We ran DFT (r2SCAN) on Ni$_{\mathrm{Zr}}^{0}$ in orthorhombic ZrNiInSe$_3$ in No. 63 (36-atom supercell, referenced to the pure elements) and found that its energy of formation is 4.63 eV. We ran PET-OMat-S (machine-learned potential) on V$_{\mathrm{Si}}^{0}$ (next to 3 Ge and 1 Si) in monoclinic Sn$_5$Ge$_4$Si$_3$ in No. 8 (36-atom supercell, referenced to the pure elements) and found that its energy of formation is 0.26 eV. When a neutral F interstitial in Ba2La2CoTe2O12 in R-3 (38-atom cell, from the pure elements) is calculated with DFT (r2SCAN), the energy of formation is 0.15 eV. When V$_{\mathrm{P}}^{0}$ (4-fold site) in orthorhombic AlBP$_2$ in No. 31 (32-atom supercell, referenced to the pure elements) is calculated with DFT (PBEsol), the energy of formation is 1.92 eV.